Simulation summary

BEEF-vdW gives NdScNi in Pnma a density ρ of 6.08 g/cm³ and a density of states at the Fermi energy of 0.95 per eV per atom.